First-principles data

* hole in MgO under strains of 0% and −1%: HSE with exact exchange tuned to Koopmans' condition for each design self-trapping energy 0.333 eV, hopping barrier 0.0898 eV, energy left once the hole has gone 0.000 eV
* SmCo2B2 (space group C2/c): DFT (r2SCAN) (remark: 4f moments left out) magnetic moment 0.0 μB/atom